Computed values

PET-OMat-S (machine-learned potential) run on cubic Ba₂IrZnO₆ (Fm-3m), +2% (001) biaxial strain, out-of-plane dimension fixed (remark: not the ground state; without LO-TO splitting) finished: highest optical phonon frequency at Γ = 670 cm⁻¹
DFT-r2SCAN run on tetragonal K₂ScH₅ (P4/mmm) finished: enthalpy of formation = -0.34 eV per atom
DFT-HSE06 run on monoclinic MgPb₅SSe₅ (P2/m), +4.5% (001) biaxial strain finished: first-shell S bond distance (max.) = 3.090 Å, perpendicular strain ε⊥ along the (001) normal = -4.199 %
AFQMC run on zinc-blende ZnS (F-43m) finished: bulk modulus K = 84 GPa [experiment: bulk modulus = 75 GPa (zincblende)]